Computed values

Formula & System & Theory & d(H_mol···C_inh), shortest [angstrom] & Precursor Zr height relative to the top of the undisturbed layer (highest heavy atom) [angstrom] & Bader charge of the adsorbate [e] \\
\hline
bare W(110) & (cyclopentadienyl)tris(dimethylamido)zirconium adsorbed on a full inhibitor layer of aniline (bound by aniline → C6H6N* + ½ H2; 2.7 per nm²), 1.48 nm² cell & r2SCAN+rVV10 & 2.44 & 1.6 & -0.01 \\